DFT results

F substituting for one Ru atom in the top layer of the Al/Ru-terminated RuAl(110) surface, fluorine relaxes away from the ideal site by rev-vdW-DF2 => height of F above the clean surface's top atoms 1.32 Å, displacement of F from the lattice site 2.32 Å, distance from F to the nearest Al 1.76 Å, Bader charge of F -0.84 e, largest displacement of a host atom 0.15 Å
subsurface interstitial F under the Si-terminated C54-TiSi2(111) surface, axes a < b < c, the most weakly bound atom of an adsorbed layer of 4.4 F atoms/nm² (3 per cell), with the others left on the surface, most stable site 2.15 to 4.3 Å deep by rev-vdW-DF2 (remark: the clean surface is partly reconstructed) => height of F above the clean surface's top atoms -3.31 Å, distance from F to the nearest Si 1.85 Å, distance from F to the nearest Ti 2.09 Å, distance from F to the nearest other F of the layer 5.65 Å, Bader charge of F -0.94 e
F in place of one Al atom 2.5 Å below the Al/Sc-terminated Al3Sc(111) surface, F relaxes off the site by rev-vdW-DF2 => height of F above the clean surface's top atoms -1.46 Å, displacement of F from the lattice site 1.39 Å, distance from F to the nearest Al 1.99 Å, distance from F to the nearest Sc 2.21 Å, Bader charge of F -0.96 e, largest displacement of a host atom 0.39 Å
F in place of one Si atom 4.5 Å below the Si-terminated hexagonal MoSi2(10-11) surface, F relaxes off the site by rev-vdW-DF2 => height of F above the clean surface's top atoms -3.63 Å, displacement of F from the lattice site 1.05 Å, distance from F to the nearest Si 1.88 Å, distance from F to the nearest Mo 2.23 Å, Bader charge of F -0.88 e, largest displacement of a host atom 0.38 Å
one F atom replacing one Si atom 1.5 Å under the Si-terminated (111) face of CoSi2 by rev-vdW-DF2 (remark: metastable, as the impurity lies over 1 eV lower away from the site) => height of F above the clean surface's top atoms -1.46 Å, displacement of F from the lattice site 0.44 Å, distance from F to the nearest Co 2.15 Å, distance from F to the nearest Si 2.46 Å, Bader charge of F -0.72 e, largest displacement of a host atom 0.19 Å
transition state for diffusion of F into the stepped Mo(321) surface, θ_F = 1.8 atoms/nm², between the lowest surface minimum and the lowest subsurface minimum at depth ≤ 2.15 Å by rev-vdW-DF2 => height of F above the clean surface's top atoms -2.37 Å, distance from F to the nearest Mo 2.06 Å, Bader charge of F -0.82 e
F substituting for one Ir atom in the outermost plane of stepped Ir(211), fluorine relaxes away from the ideal site by rev-vdW-DF2 (remark: metastable, as the impurity lies lower away from the site) => height of F above the clean surface's top atoms 0.92 Å, displacement of F from the lattice site 2.18 Å, distance from F to the nearest Ir 2.16 Å, Bader charge of F -0.58 e, largest displacement of a host atom 0.14 Å